Calculated properties

With GGA-PBEsol, we obtain for substitutional Sn on the Al site (site 1 of 2) in rhombohedral InAl₂BP₄ (space group #160) (sublattice concentration 1/8) a substitution energy of 1.80 eV.

Calculations on substitutional In on the Ag site in tetragonal Sr-Ag-Ga-Sn compound SrAg₂GaSn (space group #107) (sublattice concentration 1/10) with r²SCAN yield a substitution energy of -0.36 eV.

With rev-vdW-DF2, we obtain for substitutional Si on the P site in monoclinic ordered InP₀.₂₅As₀.₇₅ (space group #6) (sublattice concentration 1/4) (remark: doubtful: it includes the strain energy of another functional's geometry) a substitution energy of 1.42 eV.

With vdW-DF-cx, we obtain for substitutional Cl on the Se site in rhombohedral yttrium palladium selenide Y₂PdSe (space group #166) (sublattice concentration 1/7) (remark: doubtful: it includes the strain energy of another functional's geometry) a substitution energy of -0.04 eV.

Calculations on substitutional Al on the Ni site in orthorhombic nickel bismuth telluride NiBiTe (space group #31) (sublattice concentration 1/8) with HSE yield a substitution energy of 0.31 eV.

Calculations on substitutional S on the Te site (5-fold site) in a sheet of InSbTe₂ (sublattice concentration 1/16) with SevenNet-0 (machine-learned potential) yield a substitution energy of -0.26 eV.

With SOGGA11, we obtain for substitutional Bi on the S site (site 1 of 2) in monoclinic Pb₅S₂SeTe₂ (space group #5) (sublattice concentration 1/6) (remark: doubtful: it includes the strain energy of another functional's geometry) a substitution energy of 1.66 eV.

With MACE-MPA-0 (machine-learned potential), we obtain for substitutional Bi on the Pb site (site 1 of 6) in orthorhombic Pb₆SSe₃Te₂ (space group #25) (sublattice concentration 1/24) a substitution energy of 0.50 eV.

With GGA-PBEsol, we obtain for substitutional I on the Se site in rock-salt ScSe (space group #225) (sublattice concentration 1/16) a substitution energy of 2.22 eV.

Calculations on substitutional Au on the Zn site (11-fold site) in hexagonal La-Pt-Zn compound LaPt₄Zn₆ (space group #187) (sublattice concentration 1/18) with GAM (remark: doubtful: it includes the strain energy of another functional's geometry) yield a substitution energy of 0.56 eV.

With LDA, we obtain for substitutional N on the S site in monoclinic MgCu₂SiS₂Se₂ (space group #5) (sublattice concentration 1/8) (remark: doubtful: it includes the strain energy of another functional's geometry) a substitution energy of 1.07 eV.

Calculations on substitutional Cu on the Cr site in cubic Hf-W-Cr compound HfWCr₄ (space group #216) (sublattice concentration 1/16) with r²SCAN yield a substitution energy of 0.42 eV.

With vdW-DF2, we obtain for substitutional F on the O site in monoclinic silver copper oxide AgCu₂O₄ (space group #15) (sublattice concentration 1/16) (remark: doubtful: it includes the strain energy of another functional's geometry) a substitution energy of -1.49 eV.

With r²SCAN, we obtain for substitutional Ge on the Al site (4-fold site) in monoclinic CaAl₂SiO₆ (space group #9) (sublattice concentration 1/8) a substitution energy of 5.72 eV.

Calculations on V substituting for Mo in scheelite-type CaMoO4 (space group I41/a) (1 in 8) with r²SCAN yield a substitution energy of 1.37 eV.

With mBEEF, we obtain for substitutional Bi on the Mn site in thortveitite-type Mn₂P₂O₇ (sublattice concentration 1/8) (remark: not the ground state; doubtful: it includes the strain energy of another functional's geometry) a substitution energy of 3.92 eV.

With r2SCAN+SOC, we obtain for substitutional Zr on the Ti site (site 3 of 3) in monoclinic magnesium titanium nitride MgTi₅N₆ (space group #12) (sublattice concentration 1/15) (remark: doubtful: it includes the strain energy of another functional's geometry) a substitution energy of 0.49 eV.

With r²SCAN, we obtain for substitutional Al on the Ga site in orthorhombic La-Zn-Ga compound LaZn₅Ga₂ (space group #71) (sublattice concentration 1/8) a substitution energy of 0.28 eV.

With GGA-PBEsol, we obtain for Sn substituting for Cd (site 4 of 4) in CdZnO2 (space group Cm) (1 in 8) a substitution energy of -0.36 eV.

With HSE, we obtain for Ag substituting for Ga in wolframite-type GaTaO4 (space group P2/c) (1 in 4) a substitution energy of 6.65 eV.

Calculations on substitutional Ta on the Sc site in tetragonal scandium platinum silicide ScPt₂Si₂ (space group #129) (sublattice concentration 1/8) with optB88-vdW (remark: doubtful: it includes the strain energy of another functional's geometry) yield a substitution energy of 2.43 eV.

With BEEF-vdW, we obtain for substitutional Li on the Pd site (site 2 of 2) in D024 TiPd₃ (sublattice concentration 1/36) a substitution energy of 0.57 eV.

Calculations on Cl substituting for O in ilmenite NiTiO3 (space group R-3) (1 in 24) with N12 (remark: not the ground state; doubtful: it includes the strain energy of another functional's geometry) yield a substitution energy of 2.88 eV.

With r2SCAN+D3(BJ), we obtain for substitutional Se on the O site in cubic radium yttrium osmium oxide Ra₂YOsO₆ (space group #225) (sublattice concentration 1/18) (remark: not the ground state; doubtful: the cell isn't fully relaxed) a substitution energy of 4.84 eV.

With HSE, we obtain for S substituting for O in Ra2ScPtO6 (space group Fm-3m) (1 in 24) (remark: doubtful: the cell isn't fully relaxed) a substitution energy of 2.68 eV.

With r2SCAN+rVV10, we obtain for N substituting for S (site 6 of 8) in Hf2ZrTaS8 (space group Cm) (1 in 16) a substitution energy of 0.37 eV.

Calculations on Sb substituting for Sn (site 1 of 3) in TiFe6Sn6 (space group P6/mmm) (1 in 18) with GGA-PBEsol (remark: not the ground state) yield a substitution energy of 0.08 eV.

Calculations on In substituting for Au in BaAuZn2Ge (space group I4mm) (1 in 5) with GGA-PBEsol yield a substitution energy of 0.56 eV.

With MACE-MPA-0 (machine-learned potential), we obtain for Rh substituting for Ir (next to 6 Al, 4 Ir, 2 Ru and 2 Ti) in Ti2Ru3Ir3Al4 (space group Imm2) (1 in 6) a substitution energy of -0.13 eV.

With r2SCAN+SOC, we obtain for substitutional Sn on the P site (site 2 of 4) in monoclinic strontium phosphide SrP₃ (space group #12) (sublattice concentration 1/24) (remark: doubtful) a substitution energy of 0.87 eV.

With GGA-PBEsol, we obtain for substitutional Mn on the Ti site in tetragonal potassium titanium niobium oxide K₂TiNbO₆ (space group #99) (sublattice concentration 1/4) (remark: doubtful) a substitution energy of 3.68 eV.

With GGA-PBEsol, we obtain for substitutional O on the C site in Zr₃AlC₂ MAX phase (sublattice concentration 1/12) a substitution energy of -3.74 eV.